{"compound": "RbCs2Bi", "space_group": "No. 225", "method": "DFT (LDA)", "bulk modulus B [GPa]": 13}
{"compound": "Nb2Ru", "space_group": "No. 69", "method": "DFT (r2SCAN)", "N(E) within ~0.4 eV of EF [states/eV per atom]": 0.846, "max. Γ phonon freq. (computed cell) [cm^-1]": 257.5}
{"compound": "ordered SrMnSn0.25Ge0.75", "space_group": "No. 107", "method": "DFT-PBEsol", "remark": "not the ground state", "νH": 0.239, "longitudinal wave speed cL in a polycrystal [km/s]": 3.622, "vt (polycrystal) [km/s]": 2.120, "elastic Debye temperature θD [K]": 244.0}
{"compound": "antimony mononitride", "space_group": "No. 12", "method": "rev-vdW-DF2", "cell volume per atom [Å³ per atom]": 31.9}